Compound	Symmetry	Method	Result
ScZnInO4	R3m	LDA	electron effective mass 0.26 m_e
RuCo<sub>3</sub>Si<sub>8</sub>	Cmmm	PBE	density of states within about 0.4 eV of the Fermi level 0.383 states/eV per atom